Simulation summary

When diffusion of interstitial aluminum in trimolybdenum silicide (Mo3Si) (Pm-3n) is calculated with optB86b-vdW on r²SCAN geometries (remark: not checked against measurements), the energy of the true interstitial above the lowest form, where it takes a host atom's site is 0.05 eV.
We ran r²SCAN on diffusion of interstitial silicon in diniobium nitride (Nb2N) (P-31m) (remark: not checked against measurements) and found that its energy of the true interstitial above the lowest form, where it takes a host atom's site is 0.72 eV.
We ran PBEsol on r²SCAN geometries on diffusion of interstitial molybdenum in vanadium nitride (VN) (P-6m2) (remark: not checked against measurements) and found that its energy of the true interstitial above the lowest form, where it takes a host atom's site is 1.71 eV.
We ran RPBE on r²SCAN geometries on diffusion of interstitial silicon in tantalum diboride (TaB2) (P6/mmm) (remark: not checked against measurements) and found that its energy of the true interstitial above the lowest form, where it takes a host atom's site is 3.07 eV.